{"compound": "SnMnO4", "space_group": "I41md", "method": "HSE06", "calculated band-gap energy [eV]": 2.44}
{"compound": "Be2CdSe3", "space_group": "Cmc21", "system": "temperature: 900, bands: hse06, carriers: electrons, doping: 19", "method": "strained cells' stresses (r²SCAN+rVV10)", "AMSET input longitudinal modulus [GPa]": 119}
{"compound": "CdPtSc4", "space_group": "F-43m", "method": "r2SCAN", "maximum local magnetic moment [μB]": 0.23, "magnetization [T]": 0.12, "abs((N_↑ − N_↓)/(N_↑ + N_↓)) at EF [%]": 1, "energy by which FM order is favored over the best competing order [meV per magnetic atom]": 5}
{"compound": "AlZnCuTe3", "space_group": "Cm", "method": "r²SCAN+rVV10", "density [g/cm³]": 5.44, "energy above the lowest-energy combination of other phases [meV/atom]": 10, "E_coh [eV/atom]": 3.28}
{"compound": "Ti2Ca3O7", "space_group": "Cmc21", "system": "compare: mixture", "method": "RPBE against the same mixture relaxed again", "RPBE formation energy with respect to the mixture of competing phases [meV/atom]": 55}
{"compound": "Ti2Sr5N6", "space_group": "C2/c", "method": "HSE06+D3", "net magnetization [μB/atom]": 0.00}
{"compound": "ordered Mg0.75Zn0.25Te", "space_group": "P-43m", "method": "r²SCAN with independent particles and G0W0's gap, at 589 nm", "double refraction at 589 nm (if that is longer than the direct-gap wavelength)": 0.000, "sub-direct-gap refractive index n(589 nm)": 2.37}
{"compound": "Ga2Sc6N", "space_group": "Fm-3m", "method": "r2SCAN", "remark": "the magnetic order is undecided", "maximum local magnetic moment [μB]": 0.08, "magnetization [T]": 0.08, "abs((N_↑ − N_↓)/(N_↑ + N_↓)) at EF [%]": 4, "energy by which FM order is favored over the best competing order [meV per magnetic atom]": 1}